Computed values

PBE0@PBE run on GaAlN2 (P3m1, trigonal), -1.6% equibiaxial strain in (11-20) finished: calculated band gap = 4.70 eV
GGA-PBE run on GeSiC2 (P3m1, trigonal), -1% equibiaxial strain in (0001) finished: energy relative to the unstrained cell = 3.830 meV/atom, mean in-plane stress, positive in tension = -5.423 GPa